First-principles data

Ba2TaSnO6 in Fm-3m by DFT (PBEsol) => density of states within about 0.4 eV of the Fermi level 0.172 states/eV per atom